Simulation summary

Within r²SCAN, CrSi₂ (chromium disilicide) in P6₂22, no. 180 (C40 structure, in shear on (11-21) along [1-100], other stresses relaxed) is found to have a modulus of rigidity at low strain of 188 GPa.